According to PBEsol on HSE06 bands + spin-orbit coupling, hole transport in chalcopyrite BCuS2 (remark: The power factor isn't converged with the carriers' mesh of wavevectors) has a transport effective mass along the a axis at 300 K of 0.91 m_e and a transport effective mass in the c direction at 300 K of 0.73 m_e.